First-principles data

## trigonal NbGaF<sub>6</sub> (P312), -0.8% equibiaxial strain in (0001)
PBEsol results
density: 3.109 g/cm^3
mean nearest-neighbour (NN) spacing: 1.991 Å
smallest first-neighbour distance of fluorine: 1.906 Å
longest F–X distance (X = first-shell neighbor): 1.906 Å
out-of-plane strain ε<sub>⊥</sub> for the (0001) orientation: 0.787 %

## Li2HfO3 (C2/m)
r2SCAN results
density: 6.566 g/cm^3
mean nearest-neighbour (NN) spacing: 2.102 Å
a: 5.378 Å
cell length b: 9.238 Å
c lattice constant: 5.229 Å
conventional unit cell angle β: 110.6 degrees
experimental value: Li2HfO3 (Cc): density 6.54 g/cm³ (directly measured, not X-ray density)

## Sc2AlSi2 (Immm)
r2SCAN results
density: 3.285 g/cm^3
mean nearest-neighbour (NN) spacing: 2.576 Å
a: 3.930 Å
cell length b: 5.518 Å
c lattice constant: 8.067 Å
mean distance between the scandium site and the 15 closest atoms: 3.120 Å

## Ti2AlC (R3m)
r2SCAN results
density: 4.035 g/cm^3
mean nearest-neighbour (NN) spacing: 2.297 Å
a: 3.049 Å
c lattice constant: 20.66 Å
mean distance between the titanium site and the 3 closest atoms: 2.101 Å
experimental value: Ti2AlC (211 MAX phase, P63/mmc): density 4.1 g/cm³

## tetragonal BaMgSi<sub>3</sub> (I-4m2)
r2SCAN results
density: 3.633 g/cm^3
mean nearest-neighbour (NN) spacing: 2.812 Å
a: 4.466 Å
c lattice constant: 11.27 Å
average Si-site bond length (first coordination sphere): 2.670 Å

## orthorhombic Lu<sub>2</sub>PtAl (Amm2)
PBEsol results
density: 11.04 g/cm^3
mean nearest-neighbour (NN) spacing: 2.695 Å
a: 3.834 Å
cell length b: 4.164 Å
c lattice constant: 10.78 Å
mean distance between the lutetium site and the 7 closest atoms: 3.015 Å

## tetragonal CaZrPt<sub>2</sub>Sn (I-4m2)
r2SCAN results
density: 9.622 g/cm^3
mean nearest-neighbour (NN) spacing: 2.781 Å
a: 4.310 Å
c lattice constant: 11.90 Å
mean distance between the zirconium site and the 8 closest atoms: 2.895 Å

## orthorhombic TaTi<sub>2</sub> (Cmmm)
r2SCAN results
density: 8.836 g/cm^3
mean nearest-neighbour (NN) spacing: 2.803 Å
a: 4.585 Å
cell length b: 13.62 Å
c lattice constant: 3.331 Å
mean distance between the titanium site and the 8 closest atoms: 2.829 Å

## hexagonal NaZnAs (P-6m2)
HSE06 results
density: 3.930 g/cm^3
mean nearest-neighbour (NN) spacing: 2.710 Å
a: 4.159 Å
c lattice constant: 4.606 Å
mean distance between the zinc site and the 3 closest atoms: 2.401 Å

## cubic Nb<sub>3</sub>Co (Fm-3m)
r2SCAN results
density: 8.835 g/cm^3
mean nearest-neighbour (NN) spacing: 2.742 Å
a: 6.332 Å
mean distance between the cobalt site and the 8 closest atoms: 2.742 Å

## orthorhombic ScNbB<sub>2</sub> (Amm2)
r2SCAN results
density: 5.404 g/cm^3
mean nearest-neighbour (NN) spacing: 2.144 Å
a: 3.150 Å
cell length b: 3.411 Å
c lattice constant: 9.121 Å
mean distance between the niobium site and the 6 closest atoms: 2.409 Å

## Zr2HfGa5 (I4mm)
PBEsol results
density: 8.476 g/cm^3
mean nearest-neighbour (NN) spacing: 2.707 Å
a: 6.219 Å
c lattice constant: 7.189 Å
mean distance between the zirconium site and the 14 closest atoms: 3.047 Å

## tetragonal Cu<sub>5</sub>InSb (P4/mmm)
r2SCAN results
density: 8.509 g/cm^3
mean nearest-neighbour (NN) spacing: 2.661 Å
a: 3.764 Å
c lattice constant: 7.637 Å
average Cu-site bond length (first coordination sphere): 2.679 Å

## TaCuAl4 (P4/mmm)
r2SCAN results
density: 5.480 g/cm^3
mean nearest-neighbour (NN) spacing: 2.524 Å
a: 3.969 Å
c lattice constant: 6.778 Å
mean distance between the tantalum site and the 8 closest atoms: 2.750 Å

## Ca2HfZrAs4 (P2/m)
r2SCAN results
density: 5.883 g/cm^3
mean nearest-neighbour (NN) spacing: 2.791 Å
a: 6.849 Å
cell length b: 3.951 Å
c lattice constant: 7.149 Å
conventional unit cell angle β: 108.6 degrees

## monoclinic Ni<sub>5</sub>PtCu<sub>4</sub>Ga<sub>2</sub> (C2/m)
r2SCAN results
density: 10.44 g/cm^3
mean nearest-neighbour (NN) spacing: 2.464 Å
a: 7.468 Å
cell length b: 6.845 Å
c lattice constant: 5.799 Å
conventional unit cell angle β: 108.7 degrees

## monoclinic Zr<sub>2</sub>TiS<sub>2</sub>Se<sub>4</sub> (C2/m)
r2SCAN+D3(BJ) results
density: 4.800 g/cm^3
mean nearest-neighbour (NN) spacing: 2.561 Å
a: 19.09 Å
cell length b: 3.674 Å
c lattice constant: 6.022 Å
conventional unit cell angle β: 90.09 degrees

## tetragonal CoNi<sub>2</sub>Zn<sub>3</sub> (P4/mmm)
r2SCAN results
density: 8.985 g/cm^3
mean nearest-neighbour (NN) spacing: 2.455 Å
a: 2.855 Å
c lattice constant: 8.444 Å
average Zn-site bond length (first coordination sphere): 2.539 Å

## monoclinic Ti<sub>4</sub>RhAu<sub>7</sub> (C2/m)
r2SCAN results
density: 13.84 g/cm^3
mean nearest-neighbour (NN) spacing: 2.804 Å
a: 8.283 Å
cell length b: 7.934 Å
c lattice constant: 6.436 Å
conventional unit cell angle β: 108.3 degrees

## hexagonal ordered Y<sub>2</sub>In<sub>0.5</sub>Al<sub>0.5</sub> (P-6m2)
r2SCAN results
density: 4.995 g/cm^3
mean nearest-neighbour (NN) spacing: 3.151 Å
a: 5.320 Å
c lattice constant: 6.748 Å
average Y-site bond length (first coordination sphere): 3.431 Å

## monoclinic SrCa<sub>2</sub>TeSe<sub>2</sub> (Cm)
HSE06 results
density: 4.206 g/cm^3
mean nearest-neighbour (NN) spacing: 3.052 Å
a: 22.77 Å
cell length b: 4.382 Å
c lattice constant: 7.611 Å
conventional unit cell angle β: 109.5 degrees

## C15 LaRu<sub>2</sub>
r2SCAN results
density: 10.02 g/cm^3
mean nearest-neighbour (NN) spacing: 2.870 Å
a: 7.675 Å
mean distance between the ruthenium site and the 6 closest atoms: 2.714 Å
experimental value: a = 7.702 Å (cubic Laves phase, MgCu2 type)

## monoclinic RbLiMgO<sub>2</sub> (C2/m)
r2SCAN results
density: 3.555 g/cm^3
mean nearest-neighbour (NN) spacing: 2.162 Å
a: 10.89 Å
cell length b: 3.391 Å
c lattice constant: 8.485 Å
conventional unit cell angle β: 117.6 degrees

## trigonal TiCr<sub>2</sub>SiC<sub>4</sub> (P3m1)
r2SCAN results
density: 4.348 g/cm^3
mean nearest-neighbour (NN) spacing: 1.907 Å
a: 3.207 Å
c lattice constant: 9.776 Å
mean distance between the chromium site and the 4 closest atoms: 1.893 Å

## trigonal Rb<sub>6</sub>Te<sub>2</sub>SeS (P3)
r2SCAN results
density: 3.503 g/cm^3
mean nearest-neighbour (NN) spacing: 3.236 Å
a: 9.162 Å
c lattice constant: 5.732 Å
average Rb-site bond length (first coordination sphere): 3.942 Å

## monoclinic Sn<sub>2</sub>Bi<sub>2</sub>Te<sub>2</sub>S<sub>3</sub> (Cm)
r2SCAN results
density: 5.935 g/cm^3
mean nearest-neighbour (NN) spacing: 2.753 Å
a: 13.75 Å
cell length b: 5.922 Å
c lattice constant: 9.671 Å
conventional unit cell angle β: 134.3 degrees

## tetragonal Pt<sub>2</sub>Ni<sub>4</sub>Al<sub>3</sub>Ge<sub>3</sub> (I4/mmm)
r2SCAN results
density: 9.851 g/cm^3
mean nearest-neighbour (NN) spacing: 2.516 Å
a: 4.053 Å
c lattice constant: 18.96 Å
mean distance between the platinum site and the 12 closest atoms: 2.767 Å

## Ga4Al2As5P (Cm)
r2SCAN results
density: 4.568 g/cm^3
mean nearest-neighbour (NN) spacing: 2.423 Å
a: 20.64 Å
cell length b: 3.974 Å
c lattice constant: 6.546 Å
conventional unit cell angle β: 90.00 degrees

## Mn6Mo2W (Fmmm)
r2SCAN results
remark: doubtful
density: 9.064 g/cm^3
mean nearest-neighbour (NN) spacing: 2.627 Å
a: 4.491 Å
cell length b: 8.546 Å
c lattice constant: 13.47 Å
average nearest-neighbor distance around Mo (CN = 14): 2.825 Å

## tetragonal TaGe<sub>2</sub> (tantalum digermanide) (P4/nmm)
r2SCAN results
density: 10.69 g/cm^3
mean nearest-neighbour (NN) spacing: 2.664 Å
a: 3.545 Å
c lattice constant: 8.065 Å
shortest Ta nearest-neighbor distance: 2.729 Å
experimental value: TaGe2 (CrSi2 type, P6222): density 11.28 g/cm³ (pycnometric)

## InGaAl2P4 (#115)
r2SCAN results
density: 3.471 g/cm^3
mean nearest-neighbour (NN) spacing: 2.395 Å
a: 3.939 Å
c lattice constant: 11.17 Å
mean distance between the phosphorus site and the 4 closest atoms: 2.416 Å

## W3N (P6322)
r2SCAN results
density: 17.76 g/cm^3
mean nearest-neighbour (NN) spacing: 2.093 Å
a: 5.079 Å
c lattice constant: 4.733 Å
mean distance between the tungsten site and the 2 closest atoms: 2.093 Å